Formula & Theory & Formation energy per atom [eV atom⁻¹] \\
\hline
perovskite NaOsO$_3$ & GGA-PBEsol & -1.3 \\